| formula | space group | system | theory | result |
|---|---|---|---|---|
| Mg<sub>3</sub>Cu<sub>2</sub>O<sub>5</sub> | Immm | - | PBE | average volume per atom 9.7 Å3/atom |
| AlB<sub>4</sub>N<sub>5</sub> | Cm | 4 GPa | LDA | calculated VBM–CBM gap 1.71 eV |